DFT results

2H-MoS$_{2}$, Ge-for-S substitution by HSE06 hybrid DFT -> acceptor ionization energy (0/-1) 0.21 eV, (0/-1) defect level below the bottom of the conduction band 1.24 eV, (-1/-2) defect level above the top of the valence band 1.01 eV, (-1/-2) defect level below the bottom of the conduction band 0.43 eV
gas-phase dissociative electron attachment e⁻ + tfac → CH3C(O)CHCO + CF3⁻, parent molecule: the neutral radical of the trifluoroacetylacetonato ligand by PBE0-D3(BJ)//ωB97X-D3(BJ) (remark: not checked against measurements) -> thermodynamic threshold (T = 0 K) -0.34 eV
atomic Si adsorbed on Ru(0001) by rev-vdW-DF2 -> net Bader charge of the adsorbate 0.47 e, ΔWF on adsorption, 1.02 nm² per adsorbate -0.10 eV, upper end of the adsorbate's harmonic vibrational spectrum 327 cm^-1
gas-phase ion-pair formation e⁻ + SnMe3I → SnMe2I⁺ + CH3⁻ + e⁻ by r2SCAN-D4//ωB97X-D3(BJ) (remark: not checked against measurements) -> thermodynamic threshold (T = 0 K) 9.59 eV
the gas-phase protolysis WCl6 + N2H4 → W(NH2NH)Cl5 + HCl by transition-state theory with Eckart tunneling on CCSD(T)//ωB97X-D3(BJ) (remark: the same calculation in ωB97M-V missed its lab check on rates; its basis overbinds saddles with such heavy atoms, so the barrier is probably too low) -> log10 k at 100 °C (high-pressure limit, k in cm³ molecule⁻¹ s⁻¹) -20.4, log10 k at 200 °C (high-pressure limit, k in cm³ molecule⁻¹ s⁻¹) -19.0, log10 k at 300 °C (high-pressure limit, k in cm³ molecule⁻¹ s⁻¹) -18.0, log10 k at 400 °C (high-pressure limit, k in cm³ molecule⁻¹ s⁻¹) -17.3
Ta in place of one Mo atom 2.3 Å below the Mo/Si-terminated tetragonal MoSi2(110) surface by RPBE on rescaled rev-vdW-DF2 geometries (remark: the same calculation in rev-vdW-DF2 missed its lab check on pure metals) -> substitutional formation energy E$_{form}$ (Ta supplied by solid tantalum, Mo removed to solid molybdenum) 0.44 eV, E$_{segr}$ from a like site at 4.6 Å depth to this site (negative if exothermic) -0.01 eV
L10 RhV, r²SCAN geometry by PBEsol + Boltzmann transport with a constant mean free path (remark: the same calculation in r2SCAN missed its lab check; the lattice has imaginary phonons at 295 K in one or more functionals) -> apparent carrier density 1/(e·abs(⟨R$_{H}$⟩)) at 295 K 8.60 ×10²² cm⁻³, Hall mobility per nanometre of carrier mean free path (T = 295 K) 1.41 cm2/V·s
a free-standing (111) film of 5 cation layers cut from monoclinic (P21/c) Hf0.5Zr0.5O2, Hf and Zr in alternate planes, 1×2 cell, bare by r2SCAN+rVV10 (remark: not checked against measurements) -> surface excess stress parallel to the cell edge of length 7.29 Å (positive values indicate tension) 4.62 N/m, τ$_{⊥}$ (surface stress normal to the 7.29 Å cell edge, tension positive) 1.92 N/m, absolute in-plane shear surface stress parallel to the 7.29 Å cell edge 1.40 N/m
AlN(0001) (3 NH$_{2}$ + 1 NH$_{3}$ on every four surface Al atoms) with the surface product of N-H* + MoF$_{6}$ → N-MoF$_{5}$* + HF, reaction MoF5* + H2 → MoHF4* + HF, slab cell with a surface area of 1.00 nm² by optB88-vdW//r2SCAN+rVV10 (remark: not checked against measurements; the polar slab has an unscreened field; the precursor's own reaction is doubtful; the reference surface relaxed to a lower form) -> reaction energy to the fully separated products, referenced to the separated reactants 1.11 eV
substitutional N at the Ni site 5.0 Å below the Ni/Si-terminated NiSi(010) surface, c > a > b cell setting, N does not stay on the site when relaxed by RPBE on rescaled rev-vdW-DF2 geometries (remark: the same calculation in rev-vdW-DF2 missed its lab check on pure metals) -> substitutional formation energy E$_{f}$ (μ_N from gaseous NH$_{3}$ minus 3/2 H$_{2}$, μ_Ni from ferromagnetic solid Ni) 3.23 eV
bare Si(100), with buckled dimers (p(2×2)), reaction GaMe3 → GaMe2* + Me* (dissociative adsorption), 1.18 nm² cell by HSE06-D3(BJ)//r2SCAN+rVV10 (remark: its k-points omit Γ, so the gap may be too wide) -> calculated band gap of the thin slab before the reaction step (surface states included) 0.80 eV, top of the slab's occupied states referenced to vacuum before the step -5.50 eV, slab LUMO energy relative to vacuum before the reaction step -4.70 eV, calculated HOMO–LUMO gap of the thin slab with adsorbed reaction products (including surface states) 1.02 eV
polar orthorhombic (Pca21) HfO2 with Y on 6.25% of the cation sites and Ta on 6.25% of the cation sites, (001) film at 0% biaxial strain, one quasi-random Hf28Y2Ta2O64 cell, single domain, axis 1 the long one and 3 along the polarization as counted from fluorite by r2SCAN meta-GGA (remark: not checked against measurements) -> second-order elastic constant C11 370 GPa, second-order elastic constant C22 407 GPa, second-order elastic constant C33 399 GPa, second-order elastic constant C23 131 GPa, second-order elastic constant C13 108 GPa, second-order elastic constant C12 142 GPa
Cu (111), bare, (cyclopentadienyl)tris(dimethylamido)hafnium adsorbed on a full inhibitor layer of acetylacetone (enol) (bound by Hacac → C5H7O2* + ½ H2; 2.7 per nm²), less one molecule per cell,, slab cell with a surface area of 1.48 nm² by r2SCAN+rVV10 (remark: not checked against measurements) -> molecular adsorption energy, E(surface + molecule) − E(surface) − E(molecule) -1.14 eV
tetragonal rutile O$_{2}$Sn, Zr-for-Sn substitution, charge 0, atom: O with 2 Sn at 2.05 to 2.07 Å and 1 Zr at 2.09 Å, 2.1 Å from the defect by r2SCAN meta-GGA -> ground-state Bader charge of O -1.31 e, change in O Bader charge relative to the perfect crystal -0.02 e
protolytic elimination of CH$_{4}$ from In(CH$_{3}$)$_{3}$ + HCOOH to form In(HCOO)(CH$_{3}$)$_{2}$ in the gas phase by ωB97X-D3(BJ) -> ΔS$_{r}$(T = 298 K, P = 1 bar) -40.8 J/(mol K), zero-point energy correction to the reaction enthalpy 1.0 kJ/mol
monoclinic As$_{2}$Se$_{3}$ [#14], Sn-for-Se substitution, 4e position, CN = 2 (As), average neighbour distance 2.41 Å by DD-RSH-CAM (remark: a further charge may be stable) -> maximum stable charge state 2 e, lowest stable charge state q -2 e
the reaction Zn(C2H5)Cl* → Zn(C2H5)* + Cl* on Ir(111) by rev-vdW-DF2 (remark: this method missed its lab check) -> transition-state energy referenced to the vapour-phase reactant -1.56 eV
ionizing collision of an electron with a free NbI$_{4}$ molecule producing NbI$_{3}$ + I⁺ + 2e by PBE0-D3(BJ)//ωB97X-D3(BJ) (remark: not checked against measurements; includes a large, rough spin-orbit shift) -> thermodynamic threshold (T = 0 K) 13.22 eV
Al$_{4}$Ni$_{3}$ [#230] by RPBE//rev-vdW-DF2 -> formation energy per atom -0.61 eV per atom
amorphous In-Ga-O with In:Ga = 1:2, O atom (neighbours Ga at 1.81 Å (which has 5 O), Ga at 1.87 Å (5 O), In at 2.05 Å (7 O)), quenched, defect-free, sample ID 1 by LAK ΔSCF on r2SCAN geometries (remark: not checked against measurements; a learned potential made the glass) -> O 1s BE shift vs. mean O BE of the defect-free film -0.24 eV
H impurity at a coherent Ir(111)–Ru(0001) interface, lowest-energy site, 1 solute atom per 0.77 nm², 1:1 coincidence of surface unit cells, 0° in-plane rotation, Ru strained by 0.5% and 0.5% by r2SCAN meta-GGA (remark: an idealized interface, with no sites tried inside the Ru) -> shortest H-Ru distance from the solute 1.90 Å, shortest H-Ir distance from the solute 2.01 Å, q$_{Bader}$ of the H solute -0.13 e, hydrogen solute atomic volume from Voronoi analysis 7.5 Å³
Pmn21-HfO$_{2}$ (polar orthorhombic) as a freestanding (110) slab 8 cation layers thick, hkl relative to a 3.4 Å × 5.1 Å × 3.8 Å cell, unpassivated by LDA on r2SCAN+rVV10 geometries (remark: not checked against measurements) -> surface energy γ (mean of both faces) 1.58 J/m², relative energy with the bulk monoclinic (P21/c) phase set to zero 387.7 meV per cation, ΔE$_{bulk}$ of the parent phase relative to the m-phase (P21/c) 101.0 meV per cation, abs(E$_{vac}$(top face) − E$_{vac}$(bottom face)) 0.01 eV
aqueous-phase ligand substitution step [Ni(NH$_{3}$)$_{3}$(H$_{2}$O)$_{3}$]²⁺ + NH$_{3}$ ⇄ [Ni(NH$_{3}$)$_{4}$(H$_{2}$O)$_{2}$]²⁺ + H$_{2}$O by PBE0-D3(BJ)/SMD//B3LYP-D4 with 12 explicit outer waters (remark: the same calculation in ωB97M-V/SMD missed its lab check; the method's mean absolute error on like measurements is 2.2 log units) -> log10 of the stability constant at 25 °C 2.1
methylated amorphous SiO$_{2}$ with 2.8 Si-CH$_{3}$/nm² and 1.4 OH/nm² (model of SiOCH), RuO4 adsorbed on a full inhibitor layer of octylphosphonic acid (bound by OctPO3H2 + OH* → PC8H18O3* + H2O; 0.7 per nm²), 1.45 nm² supercell, gas pressure 10 Pa by transition-state theory on r2SCAN+rVV10 (remark: not checked against measurements; one patch of a glass that a learned potential made; the slab may have a lower form; with estimated vibrations) -> log10 of the equilibrium fractional coverage by the intact molecule at 250 °C, ignoring reactions -7.3